[r²SCAN] Ba4Nb3O10 (I4/mmm): occupation n_5p per Ba atom = 5.9, EF-referenced center of mass of the occupied Ba 5p partial DOS = -14.19 eV, occupation n_4d per Nb atom = 2.9, EF-referenced center of mass of the occupied Nb 4d partial DOS = -5.19 eV, occupation n_2p per O atom = 5.0, EF-referenced center of mass of the occupied O 2p partial DOS = -5.63 eV
[r²SCAN] MnFe3 (I4/mmm): occupation n_3d per Mn atom = 5.8, EF-referenced center of mass of the occupied Mn 3d partial DOS = -2.11 eV, occupation n_3d per Fe atom = 6.7, EF-referenced center of mass of the occupied Fe 3d partial DOS = -2.44 eV
[r²SCAN] Rh3CuB2 (Ibam): occupation n_4d per Rh atom = 8.2, EF-referenced center of mass of the occupied Rh 4d partial DOS = -3.08 eV, occupation n_3d per Cu atom = 9.7, EF-referenced center of mass of the occupied Cu 3d partial DOS = -2.93 eV, occupation n_2p per B atom = 2.4, EF-referenced center of mass of the occupied B 2p partial DOS = -4.56 eV
[r²SCAN] RbBe4(BO3)3 (Pnma): occupation n_4p per Rb atom = 5.9, occupied Rb 4p band center relative to the valence band maximum = -8.58 eV, occupation n_2p per B atom = 1.1, occupied B 2p band center relative to the valence band maximum = -4.44 eV, occupation n_2p per O atom = 5.0, occupied O 2p band center relative to the valence band maximum = -2.96 eV
[r²SCAN] NbNiCuAl (F-43m): occupation n_4d per Nb atom = 4.5, EF-referenced center of mass of the occupied Nb 4d partial DOS = -3.24 eV, occupation n_3d per Ni atom = 8.8, EF-referenced center of mass of the occupied Ni 3d partial DOS = -2.59 eV, occupation n_3d per Cu atom = 9.6, EF-referenced center of mass of the occupied Cu 3d partial DOS = -4.12 eV
[r²SCAN] Y5ZrAg4 (P4/mmm): occupation n_4d per Y atom = 2.1, EF-referenced center of mass of the occupied Y 4d partial DOS = -1.67 eV, occupation n_4d per Zr atom = 3.1, EF-referenced center of mass of the occupied Zr 4d partial DOS = -0.90 eV, occupation n_4d per Ag atom = 9.7, EF-referenced center of mass of the occupied Ag 4d partial DOS = -5.26 eV
[r²SCAN] CsKC2 (Pnma): occupation n_5p per Cs atom = 5.9, occupied Cs 5p band center relative to the valence band maximum = -8.15 eV, occupation n_3p per K atom = 6.0, occupied K 3p band center relative to the valence band maximum = -13.02 eV, occupation n_2p per C atom = 3.3, occupied C 2p band center relative to the valence band maximum = -1.14 eV
[r²SCAN] Y6As2PSe3 (C2/m): occupation n_4d per Y atom = 2.0, occupation n_4s per As atom = 1.5, EF-referenced center of mass of the occupied As 4s partial DOS = -11.49 eV, occupation n_4p per As atom = 4.0, EF-referenced center of mass of the occupied As 4p partial DOS = -3.33 eV, occupation n_3p per P atom = 4.0
[r2SCAN+rVV10] CsCd2ScBr8 (C2/m): occupation n_5p per Cs atom = 6.0, occupied Cs 5p band center relative to the valence band maximum = -6.74 eV, occupation n_4d per Cd atom = 10, occupied Cd 4d band center relative to the valence band maximum = -7.49 eV, occupation n_3d per Sc atom = 1.5, occupation n_4p per Br atom = 5.6
[r2SCAN+U] Cs2Cu2IrO6 (R-3m): occupation n_5p per Cs atom = 5.9, EF-referenced center of mass of the occupied Cs 5p partial DOS = -7.70 eV, occupation n_3d per Cu atom = 9.4, EF-referenced center of mass of the occupied Cu 3d partial DOS = -3.01 eV, occupation n_5d per Ir atom = 6.0, EF-referenced center of mass of the occupied Ir 5d partial DOS = -5.30 eV
[r²SCAN] AcZnAl3 (I4mm): occupation n_3p per Al atom = 2.3, EF-referenced center of mass of the occupied Al 3p partial DOS = -3.34 eV
[r²SCAN] V6WCr2 (P-1): occupation n_3d per V atom = 4.0, EF-referenced center of mass of the occupied V 3d partial DOS = -1.45 eV, occupation n_5d per W atom = 5.1, EF-referenced center of mass of the occupied W 5d partial DOS = -2.43 eV, occupation n_3d per Cr atom = 5.2, EF-referenced center of mass of the occupied Cr 3d partial DOS = -1.78 eV
[r2SCAN+rVV10] Rb2Te2Se3 (C2/m): occupation n_4p per Rb atom = 6.0, EF-referenced center of mass of the occupied Rb 4p partial DOS = -11.34 eV, occupation n_5s per Te atom = 1.9, EF-referenced center of mass of the occupied Te 5s partial DOS = -11.80 eV, occupation n_5p per Te atom = 3.8, EF-referenced center of mass of the occupied Te 5p partial DOS = -3.67 eV
[r²SCAN] BaCuGa2Si (Imm2): occupation n_5p per Ba atom = 5.9, EF-referenced center of mass of the occupied Ba 5p partial DOS = -13.26 eV, occupation n_3d per Cu atom = 9.7, EF-referenced center of mass of the occupied Cu 3d partial DOS = -3.01 eV, occupation n_4s per Ga atom = 1.2, EF-referenced center of mass of the occupied Ga 4s partial DOS = -6.62 eV
[r2SCAN+rVV10] Ba6P2I3Cl (C2/m): occupation n_3p per Cl atom = 5.8, EF-referenced center of mass of the occupied Cl 3p partial DOS = -6.78 eV
[r2SCAN+rVV10] Cu3Sc4Te8 (Imm2): occupation n_5p per Te atom = 4.7, EF-referenced center of mass of the occupied Te 5p partial DOS = -2.49 eV
[r²SCAN] Ti3Ni2Pd2As4 (Pm): occupation n_4s per As atom = 1.6, EF-referenced center of mass of the occupied As 4s partial DOS = -12.22 eV, occupation n_4p per As atom = 3.8, EF-referenced center of mass of the occupied As 4p partial DOS = -4.36 eV
[r2SCAN+U] KPu2O7 (Pm): occupation n_3p per K atom = 6.0, occupied K 3p band center relative to the valence band maximum = -11.94 eV, occupation n_6d per Pu atom = 1.5, occupied Pu 6d band center relative to the valence band maximum = -3.62 eV, occupation n_5f per Pu atom = 4.7, occupied Pu 5f band center relative to the valence band maximum = -2.20 eV
[r²SCAN] MgPd3B (C2): occupation n_4d per Pd atom = 9.3, EF-referenced center of mass of the occupied Pd 4d partial DOS = -3.39 eV, occupation n_2p per B atom = 2.5, EF-referenced center of mass of the occupied B 2p partial DOS = -4.44 eV
[r²SCAN] HfCrAl4 (Pmma): occupation n_5d per Hf atom = 3.1, EF-referenced center of mass of the occupied Hf 5d partial DOS = -2.26 eV, occupation n_3d per Cr atom = 5.5, EF-referenced center of mass of the occupied Cr 3d partial DOS = -1.79 eV, occupation n_3p per Al atom = 2.2, EF-referenced center of mass of the occupied Al 3p partial DOS = -3.72 eV
[r2SCAN+rVV10] SnBiAs2 (R-3m): occupation n_5s per Sn atom = 1.6, EF-referenced center of mass of the occupied Sn 5s partial DOS = -6.90 eV, occupation n_5p per Sn atom = 2.1, occupation n_6s per Bi atom = 1.9, EF-referenced center of mass of the occupied Bi 6s partial DOS = -10.85 eV, occupation n_6p per Bi atom = 2.6
[r2SCAN+U] Cr2Ti3V(PO4)6 (P1): occupation n_3d per Cr atom = 4.3, occupied Cr 3d band center relative to the valence band maximum = -2.02 eV, occupation n_3d per Ti atom = 1.9, occupied Ti 3d band center relative to the valence band maximum = -5.61 eV, occupation n_3d per V atom = 3.0, occupied V 3d band center relative to the valence band maximum = -3.13 eV
[r2SCAN+rVV10] CuHgSCl (Pmma): occupation n_3d per Cu atom = 9.8, occupied Cu 3d band center relative to the valence band maximum = -1.40 eV, occupation n_5d per Hg atom = 9.9, occupied Hg 5d band center relative to the valence band maximum = -7.37 eV, occupation n_3p per S atom = 4.8, occupied S 3p band center relative to the valence band maximum = -4.38 eV
[r2SCAN+rVV10] Cs2NbI4Br2 (I4/mmm): occupation n_5p per Cs atom = 6.0, occupied Cs 5p band center relative to the valence band maximum = -8.09 eV, occupation n_4d per Nb atom = 3.8, occupation n_5p per I atom = 5.4, occupied I 5p band center relative to the valence band maximum = -2.13 eV, occupation n_4p per Br atom = 5.3